| crystal | system | functional | remark | nearest-neighbour distance from Ir [Å] |
|---|---|---|---|---|
| an extra Ir atom in silicon-rich hydrogenated amorphous silicon nitride (SiN:H) with 13% H | charge +3, mean over cells' lowest sites | r²SCAN | this method missed its lab check; the glass is a bond-switching model | 1.94 |